First-principles data

Q: What does HSE06 hybrid DFT give for rubidium tetrafluoroberyllate (Pnma)?
A: The computed smallest valence-to-conduction band separation at the same k-point is 9.18 eV and the computed band gap including spin-orbit coupling is 9.18 eV.

Task: estimate the r²SCAN shifted to the HSE06 gap result for langasite-type lanthanum gallogermanate.
Answer: refractive index at 589 nm (E ⊥ c) 1.91 and n_c(589 nm) 1.92

Q: What does HSE06 hybrid DFT give for C4H12N12Na2O6 (C2/m)?
A: The computed energy gap is 3.34 eV.

Q: What does r2SCAN meta-GGA give for Nb2Mn3Ru (C2/m)?
A: The magnitude of e²qQ/h at the Ru site is 12.7 MHz and the highest pure quadrupole resonance frequency of ruthenium is 3.78 MHz.

Q: What does r2SCAN meta-GGA give for Bi7O5F11 (C2)?
A: The average partial charge on bismuth by Bader partitioning is 2.13 e, the average partial charge on oxygen by Bader partitioning is -1.23 e and the average partial charge on fluorine by Bader partitioning is -0.79 e.

Task: estimate the r2SCAN meta-GGA result for YB2C2 (I4/mcm).
Answer: elastic tensor component C11 513 GPa, elastic tensor component C12 225 GPa, elastic tensor component C13 35.1 GPa, elastic tensor component C33 237 GPa, elastic tensor component C44 81.7 GPa and elastic tensor component C66 179 GPa

Task: estimate the r²SCAN shifted to the HSE06 gap result for Ba2CuMoO6 (C2/m).
Answer: direct-transition absorption onset at α = 1 × 10⁴ cm⁻¹ 3.34 eV, computed optical absorption onset relative to E_g 0.07 eV, direct-transition absorption onset at α = 10 × 10⁴ cm⁻¹ 3.85 eV, direct absorption coefficient at 589 nm 0.00 per μm and limiting efficiency of a 0.5-micrometre-thick solar cell based on the direct absorption spectrum 1.3 %

Task: estimate the r²SCAN+rVV10 result for K5BaZrAs4 (Cc).
Answer: density of electronic states at ε_F 0.68 per eV per atom